* InGaZnO4 in a low-density amorphous state at 5.24 g/cm³, Ga atom (bonded to 4 O; 2.76 Å from the defect) at an O vacancy (charge +2; the missing O was bonded to 1 In, 1 Ga and 2 Zn; nearest metals In at 2.3 Å, Zn at 2.4 Å, Zn at 2.5 Å, Ga at 2.8 Å and Zn at 3.4 Å): LAK on r²SCAN geometries (remark: such values missed their lab check; a learned potential made the glass) ⁷¹Ga C_Q -26.8 MHz